Calculated properties

polar orthorhombic ZrO2 (space group 29) with cation-site Zn at 3.12% and compensating O vacancies on 1.56% of the O sublattice, in-plane lattice fixed to the polar phase's (111) plane at 0% biaxial strain, most stable orientation of this phase, one Zr31ZnO63 special quasirandom structure | r2SCAN+rVV10 | Zn effective coordination number: 5.0 | average length of bonds to Zn: 2.084 Å | Zr effective coordination number: 6.7 | average length of bonds to Zr: 2.143 Å | O effective coordination number: 3.4 | average length of bonds to O: 2.141 Å
one H atom captured in an O vacancy in a-InSiZnO_x (In:Si:Zn = 3:1:2), site-averaged, E_F at the CBM, relative to ½O2 and ½H2 | DD-PBE0 (remark: a learned potential made the glass; not checked against measurements) | E_form, charge state +1: 3.40 eV
disilicon dinitride oxide (space group #36), Co at the Si position, charge 0, spin 5/2, about C1 symmetry, nucleus: Si with 1 O at 1.62 Å and 3 N at 1.71 to 1.73 Å, 3.06 Å from the atom with the most spin | HSE06 hybrid DFT | atomic spin population (Voronoi partitioning): 0.016 electrons | s-orbital spin population in the atom's PAW sphere: 0.001 electrons | net p-electron spin within the atom's projector augmented-wave sphere: 0.003 electrons | d-orbital spin population in the atom's PAW sphere: 0.007 electrons
N on O's site near the interface of amorphous Al2O3 on amorphous In3GaZn2O8, 0.1 Å into the amorphous In3GaZn2O8 from interface 1 | TASK (remark: one site in one model; includes a wider rearrangement of the stack; an unsure charge correction; its depth differs with its charge; the same calculation in HSE06 missed its lab check) | ε(+4/-1) − E_VBM, a-In3GaZn2O8: 1.06 eV
α-cristobalite SiO2(101) surface with 4.9 single silanol groups per nm², band of the symmetric N-C stretch of CH3 bonded to N (3 modes per cell) at the reacting site after the step O-H* + HfCp(NMe2)3 → O-Hf(NMe2)3* + CpH, 1.6 nm² per periodic cell | r2SCAN+rVV10 (remark: not checked against measurements; the product may have lower forms) | absolute IR intensity A per cell (E-field perpendicular to the surface): 120 km/mol
SiMe3(NHSiMe3) adsorbed on hydroxylated monoclinic HfO2(-111), with 2.3 terminal OH, 2.3 bridging OH and 2.3 H2O per nm², molecularly adsorbed at 0.76 per nm² | r2SCAN+rVV10 | shortest interfacial H-Hf bond, adsorbate H to substrate Hf: 2.48 Å | shortest donor-H-to-acceptor distance in N-H···O hydrogen bonds from the adsorbate: 1.98 Å | largest change in silicon-nitrogen bond length on adsorption: 0.015 Å | largest change in nitrogen-hydrogen bond length on adsorption: 0.014 Å
hydroxyl-covered wurtzite-type ZnO(0001) bearing 5.6 bridge-bonded OH groups per square nanometer, surface O atom (bonded to H and 2 Zn; accepting an H bond from O; 0.2 Å above the adsorbate-free surface's top heavy atom; one of 2 alike) beside intact adsorbed SiMe2(NMe2)2, adsorbate coverage of 0.92 per nm² | PBEsol ΔSCF on r2SCAN+rVV10 geometries (remark: its lab check passed, but had no case like this; the slab has an unscreened polarization field; the slab's own field lowers the top's lines by roughly 0.2 eV against the substrate's; a bond of the surface opens) | O 1s binding energy (referenced to the vacuum level of the adsorbate-free surface, calibrated to one measured line): 534.46 eV | O 1s chemical shift referenced to the substrate's own O 1s line: 0.94 eV
4H-SiC (space group P63mc), Ge on Si's site next to Mg on Si's site, on the hexagonal site of Si and the quasi-cubic site of Si, net spin 2 μB at charge 0 and 1 μB at charge -1 | HISS + one-dimensional multiphonon theory with HSE06 coupling (remark: the pair isn't bound at some charges; from an extrapolated curve; such values missed their lab check badly, and real capture can be far faster) | hole trapping cross-section at 300 K, direct multiphonon mechanism, trap charge -1 before capture: 1.2e-14 cm²
dissociation of adsorbed C2H5 into adsorbed CH3CH and H on Ir(100) | RPBE//rev-vdW-DF2 | activation barrier relative to the adsorbed reactant: 0.21 eV
galena (lead sulfide) (space group #225), B at the S position | HSE06 hybrid DFT (remark: a charge may not be stable; a further charge may be stable; this method missed its lab check) | highest thermodynamically stable charge state: 3 e | minimum stable charge state: -3 e
Si(001) surface with a 2×1 surface unit cell and Br termination, neutral Pb atom on Si's site, in-plane supercell area 2.36 nm² | r2SCAN+rVV10 | average Pb–host bond length for Pb in the sixth atomic layer: 2.58 Å | ⟨d(Pb–host)⟩, layer 9: 2.57 Å
monoclinic zirconia, La at the Zr position adjacent to H in an interstitial position, charge -1, spin 1/2, about C1 symmetry, nucleus: Zr with 7 O at 2.09 to 2.27 Å, 3.32 Å from the atom with the most spin | DD-PBE0 on HSE06 geometries (remark: not checked against measurements; this charge is never the stable one; the sign means little, as η is near 1) | C_Q(⁹¹Zr): -18.7 MHz
argutite (germanium dioxide), Al at the Ge position adjacent to Al at the Ge position, charge 0, spin 1, about Cs symmetry, nucleus: O with 3 Ge at 1.89 to 1.90 Å, 4.84 Å from the atom with the most spin, mean of 2 alike | r2SCAN on HSE06 geometries (remark: in a test radical the isotropic part was over 25% off the all-electron value) | ¹⁷O A_iso: -1.95 MHz | ¹⁷O dipolar hyperfine coupling T (A∥ = a_iso + 2T): -3.28 MHz
the gas-phase protolysis SiBr4 + (CH3)2NNH2 → SiBr3NHN(CH3)2 + HBr | transition-state theory with Eckart tunneling on r2SCAN-D4//ωB97X-D3(BJ) (remark: the same calculation in ωB97M-V missed its lab check on rates; part of the path wasn't followed, so the barrier may be higher) | log₁₀[k_∞(100 °C)/(cm³ molec⁻¹ s⁻¹)]: -22.3 | log₁₀[k_∞(200 °C)/(cm³ molec⁻¹ s⁻¹)]: -20.8 | log₁₀[k_∞(300 °C)/(cm³ molec⁻¹ s⁻¹)]: -19.9 | log₁₀[k_∞(400 °C)/(cm³ molec⁻¹ s⁻¹)]: -19.2
bare α-Al2O3(0001), surface Al atom (bonded to 3 O, and to C of the adsorbate; 0.3 Å above the adsorbate-free surface's top heavy atom) beside intact adsorbed BMe3, coverage 0.73 per nm² | r2SCAN ΔSCF on r2SCAN+rVV10 geometries (remark: its lab check passed, but had no case like this) | Al 2p3/2 chemical shift referenced to the substrate's own Al 2p3/2 line: 0.36 eV | initial-state part of BE(Al 2p3/2) − BE(substrate Al 2p3/2): 0.06 eV | screening component of the substrate-referenced aluminum 2p3/2 binding-energy shift: 0.30 eV
an O vacancy in amorphous InGaZnO4 of low density (5.24 g/cm³), mean over sites | HSE06 (relaxed in HSE06) + transition-state theory with r2SCAN prefactors (remark: a learned potential made the glass; not checked against measurements) | log10 rate constant (s⁻¹) at 100 °C for the lowest-barrier vacancy migration step, q = +2: 3.1